DFT results

Calculations on arsenic on the nitrogen sublattice at a threading screw dislocation with b = [0001] in hexagonal GaN (P6_3mc) ([0001] Burgers vector, [0001] line, energetically preferred core among those found, defect–defect distance along the line 10.4 Å) with DFT (r2SCAN) yield a d_NN(As), bulk, q = 0 of 2.26 Å, a q_Löwdin(As), bulk, defect charge 0 of -0.21 e and a bulk defect relaxation volume (q = 0) of 17.1 Å^3.
With DFT (r2SCAN), we obtain for As replacing Si at the 90° Lomer dislocation in cubic Si (Fd-3m) (Burgers vector 1/2⟨110⟩, line along ⟨110⟩, glide plane (001), core structure: 5/7 ring, one defect per 15.4 Å of line) (remark: the crystal between the cell's cores is strongly sheared) a d_NN(As), bulk, q = +1 of 2.42 Å and a q_Löwdin(As), bulk, defect charge +1 of 0.04 e.